According to r²SCAN, Ga6Al2PNAs6 (space group #38) has a mean nearest-neighbour (NN) distance of nitrogen for a coordination number of 4 of 2.031 Å.